Computed values

zircon-type hafnium orthosilicate, H interstitial (H_i), charge +1, atom: Hf with 8 O at 2.04 to 2.29 Å and 1 H at 2.53 Å, 2.5 Å from the defect; HSE06 ΔSCF on r2SCAN geometries (remark: such values missed their lab check, which had only other elements; the frozen core may make Hf's shifts 10 to 20% too large); Hf 4f BE shift vs. pristine crystal 0.48 eV